Calculated properties

* Mg$_6$HfO$_8$ [No. 225]: DD-RSH-CAM calculated minimum direct band gap 8.177 eV
* Ta2NbTi3C3 [P3m1]: r²SCAN mass density 8.696 g/cm^3, mean nearest-neighbour distance 2.152 angstrom, length of lattice vector a 3.078 angstrom, c 14.76 angstrom, average distance from the Ti site to its 3 nearest neighbors 2.137 angstrom
* ordered In$_{0.625}$Al$_{0.375}$P [No. 8]: HSE06 mass density 3.974 g/cm^3, mean nearest-neighbour distance 2.437 angstrom, length of lattice vector a 26.59 angstrom, cell parameter along the b axis 4.054 angstrom, c 7.028 angstrom, lattice parameter β (conventional cell) 95.11 °
* Mg$_6$Ag$_2$Pd [No. 164]: rMS-RPBEl density of states within about 0.2 eV of the Fermi energy 0.308 states/eV per atom